With HSE, we obtain for RaPtBr2Cl4 (No. 5) an enthalpy of mixing ΔH_mix from the R-3m end members RaPtCl6 and RaPtBr6 of 5.009 meV per atom.